Formula, Space group, System, Method, Remark, Result, measured
MoNiCa2O6, "P4/mmm, tetragonal", -, r²SCAN+U, -, magnetic moment per atom 0.00 μB per atom, -
RbAg(NO3)F, Pnn2, -, r2SCAN, -, mean atomic volume 16.3 Å3/atom, -
CoW, "P4/mmm, tetragonal", -, r2SCAN, -, calculated band-gap energy 0.00 eV, -
Ca3RuInP4, Cmc21, -, r2SCAN, -, magnetic moment per atom 0.00 μB per atom, -
Zn4Rh3Co, "Im-3m, cubic", -, r2SCAN, -, mean atomic volume 13.2 Å3/atom, -
Ca2SBr2, "P-3m1, trigonal", -, the RPA on formation and cohesion (on r²SCAN's orbitals), -, RPA atomization energy per atom 4.00 eV/atom; E_f (RPA) -2.36 eV/atom, -
HfMgO3, "R-3, rhombohedral", -, r2SCAN, -, mean atomic volume 11.5 Å3/atom, -
paramontroseite VO2, -, -, "r²SCAN+DMFT at 600 K, paramagnetic", -, "maximum instantaneous local moment along a single axis (DMFT) 1.56 Bohr magnetons; maximum persistent local moment μ_loc (one Cartesian component, paramagnetic DMFT) 0.70 Bohr magnetons; gap in the paramagnetic DMFT spectral function 0.0 eV", "VO2 (monoclinic M1, P21/c): optical gap 0.6 eV"
Na3TmSb2, Ia-3, -, PBEsol, -, ΔE(f → empty bands) in the Hubbard-I limit 6.0 eV, -
Ba2Sb, "P21/c, monoclinic", -, r²SCAN+rVV10, -, maximum atomic magnetic moment μ_max 0.05 Bohr magnetons; μ0M 0.00 T, -
SnPtTe, "Pca21, orthorhombic", -, r2SCAN, -, formation energy per atom -0.57 eV/atom, -
ordered Mg0.25Zn0.75Se(102) surface, "I-42m, tetragonal", -, r2SCAN, -, ionization energy 6.11 eV, -
Co5La6GeC5, "Pmmm, orthorhombic", -, r2SCAN, -, shear modulus 39 GPa; Young's modulus 103 GPa, -
VFeCs2S4(111) surface, "F222, orthorhombic", -, r²SCAN+rVV10, perhaps lowered by a distortion, specific surface energy 0.09 J/m2, -
Cr2Si, "P42/mmc, tetragonal", -, "the learned potential PET-OMATPES, at its own relaxed structure and not DFT's", -, V0 (MLIP-relaxed structure) 11.37 Å3/atom; formation energy from a machine learning potential at its own optimized geometries -0.259 eV/atom; MLIP energy above competing phases (MLIP-relaxed structures) 74 meV per atom, -
SnFeSe2O6, "P-1, triclinic", -, r²SCAN+U+rVV10, -, mean atomic volume 14.1 Å3/atom, -
VFeO3, "R-3, rhombohedral", start: HSE06, DFT (HSE06), -, HSE06 band gap before the G0W0 quasiparticle correction 1.65 eV, -
GaCo2Sm6, "Immm, orthorhombic", -, r2SCAN, 4f moments left out, maximum atomic magnetic moment μ_max 1.07 Bohr magnetons; μ0M 0.00 T; Fermi-level spin polarization magnitude 0.00 %; energy gain of the FM state over the most stable alternative spin configuration -24 meV per magnetic atom, -
IrNi2Fe2, "Cmcm, orthorhombic", -, r2SCAN, -, mean atomic volume 12.0 Å3/atom, -
In3Pd11Co2S2(001) surface, "I4/mmm, tetragonal", -, r2SCAN, -, specific surface energy 0.90 J/m2, -
Pd3B, "Pnma, orthorhombic", -, r2SCAN, -, formation energy per atom -0.27 eV/atom, -
antiferroelectric ZrPbO3, -, -, r²SCANh, -, formation energy per atom -2.72 eV/atom, -
β-MoFeO4, -, -, r²SCAN+U, -, maximum atomic magnetic moment μ_max 3.46 Bohr magnetons; μ0M 0.00 T; energy gain of the FM state over the most stable alternative spin configuration -1 meV per magnetic atom, -
Ca5CAs2, "P21/c, monoclinic", -, r2SCAN, -, maximum atomic magnetic moment μ_max 0.11 Bohr magnetons, -